Simulation summary

formula & space group & system & functional & result \\
\hline
tetragonal silicon(IV) sulfide & - & Si-site Pd, 1/8 substitution & r²SCAN & net magnetic moment of the simulation cell (spin only) 1.999 μB; maximum local spin moment 0.600 μB \\
Rh$_4$SrSi$_3$ & P4/mmm & - & PBEsol & density of states within about 0.4 eV of the Fermi energy 0.374 states/eV per atom \\
BaPt2Al2 & P4/nmm & neutral Ba vacancy, 30-atom cell, from the pure elements & r²SCAN & E$_{form}$ 3.03 eV \\
germanium(II) iodide & P6$_3$mc & free-standing 2D crystal, 1L & HSEsol & CBM effective mass 0.22 m₀ \\